DFT results

Co2Pt2V3 (Cmmm, No. 65) | r²SCAN | D(EF) with spin-orbit interaction: 0.78 per eV per atom | cohesive energy Ec including the spin-orbit interaction: 5.09 eV/atom
cubic Laves phase Ni2Pu | r²SCAN | D(EF) with spin-orbit interaction: 0.66 per eV per atom
AcAs2Bi (Pm, No. 6) | r²SCAN+rVV10 | D(EF) with spin-orbit interaction: 0.02 per eV per atom